First-principles data

orthorhombic ZrTa2C in Cmmm was studied in r2SCAN meta-GGA, where its magnetic moment equals 0.00 μB/atom.